We ran r2SCAN+D4 on a neutral gallium monovacancy (next to 1 Ga and 3 Se) in ordered GaTe<sub>0.5</sub>Se<sub>0.5</sub> in P-6m2 (32-atom simulation cell, with respect to the elemental phases) (remark: doubtful: it includes the strain energy of another functional's geometry) and found that its defect formation energy is 2.72 eV.

We ran HSE06 on a neutral arsenic monovacancy (6-fold site) in Ca<sub>2</sub>CdAs<sub>2</sub> in Cmc2<sub>1</sub> (30-atom simulation cell, with respect to the elemental phases) (remark: doubtful: it includes the strain energy of another functional's geometry) and found that its defect formation energy is 2.87 eV.

When a neutral scandium monovacancy in YSc<sub>2</sub>RhAl<sub>3</sub>Si<sub>2</sub> in Amm2 (36-atom simulation cell, with respect to the elemental phases) is calculated with r2SCAN, the defect formation energy is 3.24 eV.

We ran HSE06 on a neutral aluminum monovacancy in Ti<sub>2</sub>MnFeRh<sub>2</sub>Al<sub>2</sub> in P-4m2 (32-atom simulation cell, with respect to the elemental phases) (remark: doubtful: it includes the strain energy of another functional's geometry) and found that its defect formation energy is 3.61 eV.

When neutral nitrogen in an interstitial position in NbRu<sub>5</sub>NiAl<sub>5</sub> in I-4m2 (24-atom simulation cell, with respect to the elemental phases) is calculated with r2SCAN+SOC (remark: doubtful: it includes the strain energy of another functional's geometry), the defect formation energy is 1.35 eV.

We ran MACE-MPA-0 (machine-learned potential) on a neutral C interstitial in ZrCoZnIn in F-43m (32-atom cell, from the pure elements) and found that its defect formation energy is 1.50 eV.

We ran PBEsol on a neutral palladium monovacancy (site 2 of 4) in Pd<sub>9</sub>AgZn<sub>2</sub> in P4/mmm (48-atom simulation cell, with respect to the elemental phases) and found that its defect formation energy is 1.36 eV.

When a neutral nickel monovacancy (site 2 of 4) in Ti<sub>2</sub>Ni<sub>9</sub>Sb in P4/mmm (48-atom simulation cell, with respect to the elemental phases) is calculated with r2SCAN+rVV10, the defect formation energy is 2.15 eV.

We ran LDA on a neutral silicon-on-cobalt antisite in SrCoSi in P4/nmm (24-atom simulation cell, with respect to the elemental phases) (remark: doubtful: it includes the strain energy of another functional's geometry) and found that its defect formation energy is 1.02 eV.

We ran MS-PBEl on a neutral hafnium monovacancy (site 1 of 2) in HfTaNbC<sub>3</sub> in P4mm (48-atom simulation cell, with respect to the elemental phases) (remark: doubtful: it includes the strain energy of another functional's geometry) and found that its defect formation energy is 7.06 eV.

When a neutral selenium-on-palladium antisite in K<sub>2</sub>PdSe<sub>2</sub> in Immm (35-atom simulation cell, with respect to the elemental phases) is calculated with r2SCAN+rVV10, the defect formation energy is 0.70 eV.

We ran PBEsol on neutral oxygen in an interstitial position in Y<sub>5</sub>Ag<sub>2</sub>In in I4/mcm (32-atom simulation cell, with respect to the elemental phases) and found that its defect formation energy is -6.31 eV.

When a neutral silver monovacancy (site 3 of 3) in Ag<sub>5</sub>Al<sub>3</sub> in C2/m (24-atom simulation cell, Ag-rich chemical potentials) is calculated with r2SCAN+SOC (remark: doubtful: it includes the strain energy of another functional's geometry), the defect formation energy is 0.65 eV.

When a neutral tellurium monovacancy (site 2 of 4) in MgCd<sub>6</sub>Se<sub>3</sub>Te<sub>4</sub> in R3m (42-atom simulation cell, with respect to the elemental phases) is calculated with r2SCAN, the defect formation energy is 2.79 eV.

When a neutral zinc-on-magnesium antisite in Ca<sub>5</sub>MgZn<sub>2</sub> in Fmmm (32-atom simulation cell, with respect to the elemental phases) is calculated with HSE06 (remark: doubtful: it includes the strain energy of another functional's geometry), the defect formation energy is -0.31 eV.

We ran HSE06 on a neutral sulfur monovacancy (site 3 of 3) in Pb<sub>3</sub>Cd<sub>2</sub>S<sub>5</sub> in C2/m (30-atom simulation cell, with respect to the elemental phases) (remark: doubtful: it includes the strain energy of another functional's geometry) and found that its defect formation energy is 2.13 eV.

When a neutral oxygen monovacancy (site 2 of 4) in potassium lutetium tungstate in C2/c (24-atom simulation cell, with respect to the elemental phases) is calculated with r2SCAN+D3(BJ)-ATM, the defect formation energy is 6.02 eV.

When a neutral C vacancy (site 3 of 3) in Zr2CN in P3m1 (36-atom cell, from the pure elements) is calculated with MACE-MPA-0 (machine-learned potential), the defect formation energy is 1.47 eV.

We ran MACE-MPA-0 (machine-learned potential) on a neutral palladium monovacancy (site 1 of 6) in Pd<sub>15</sub>AuIn<sub>4</sub> in P4/mmm (40-atom simulation cell, with respect to the elemental phases) and found that its defect formation energy is 1.07 eV.

We ran HSE06 on a neutral phosphorus-on-arsenic antisite in B<sub>6</sub>P<sub>2</sub>AsSb<sub>3</sub> in P3m1 (48-atom simulation cell, with respect to the elemental phases) (remark: doubtful: it includes the strain energy of another functional's geometry) and found that its defect formation energy is -0.38 eV.

When a neutral tin-on-germanium antisite (site 3 of 8) in SnGe<sub>4</sub>Si in P1 (24-atom simulation cell, with respect to the elemental phases) is calculated with LDA (remark: doubtful: it includes the strain energy of another functional's geometry), the defect formation energy is -0.01 eV.

When a neutral yttrium monovacancy (site 1 of 2) in Y<sub>3</sub>Pd<sub>12</sub>In in P4/mmm (32-atom simulation cell, with respect to the elemental phases) is calculated with SevenNet-0 (machine-learned potential), the defect formation energy is 4.52 eV.

We ran r2SCAN on a neutral sodium-on-thallium antisite in Na<sub>2</sub>LiTlCl<sub>6</sub> in R3 (40-atom simulation cell, with respect to the elemental phases) and found that its defect formation energy is 1.44 eV.

When a neutral La vacancy in BaMg2LaCo in P4/mmm (30-atom cell, from the pure elements) is calculated with r2SCAN, the defect formation energy is 2.10 eV.